crystal  space group  case  functional  result
cubic Ag (silver)  Fm-3m  substitutional Au on the Ag site at the 1/2⟨110⟩ edge dislocation, Burgers vector 1/2⟨110⟩, line along ⟨112⟩, glide plane (111), one defect per 9.9 Å of line  PBEsol  distance between Au and its closest neighboring atom in the bulk 2.87 Å; Löwdin partial charge of Au in bulk material 0.09 e
cubic GaAs (gallium arsenide)  F-43m  Au_Ga at the As core of the 30° Shockley partial dislocation, Burgers vector 1/6⟨112⟩, line along ⟨110⟩, glide plane (111), core structure: glide set, with its core atoms paired along the line, one defect per 16.0 Å of line  r2SCAN  d_NN(Au) at the dislocation core, q = -1 2.52 Å; Loewdin partial charge of the gold atom at the dislocation core, for overall defect charge -1 0.65 e; local magnetic moment of Au at the dislocation core, charge state -1 (Hirshfeld partitioning) 0.21 μB; core-centre distance of the minimum-energy site, charge -1 2.3 Å; excess Voronoi volume, in the undecorated dislocation core, of the lowest-energy site for defect charge -1 8.0 %